DFT results

pristine C54 TiSi2(001), surface Si atom (bonded to 3 Si and 2 Ti, and to O of the adsorbate; 0.6 Å above the adsorbate-free surface's top heavy atom) beside intact adsorbed RuO4, adsorption density 0.64 nm⁻²; r2SCAN+rVV10 (remark: the thin slab distorts; the surface is metastable, as it has a lower form; partly dissociated, with a bond stretched by over 18%; at best metastable, as a reacted form is lower; a bond of the surface opens); min. Si-Si bond distance: 2.43 Å; length of the longest silicon–silicon bond: 2.60 Å; length of the shortest silicon–titanium bond: 2.46 Å; d_max(Si–Ti): 2.78 Å; d(Si–O_ads): 1.66 Å
bare Si(100) slab with p(2×2) dimer buckling, surface Si atom (bonded to 3 Si, and to O of the adsorbate; 0.7 Å below the adsorbate-free surface's top heavy atom) beside intact adsorbed SOCl2, adsorption density 0.85 nm⁻²; r2SCAN+rVV10 (remark: at best metastable, as a reacted form is lower; a bond of the surface opens); min. Si-Si bond distance: 2.29 Å; length of the longest silicon–silicon bond: 2.42 Å; d(Si–O_ads): 1.75 Å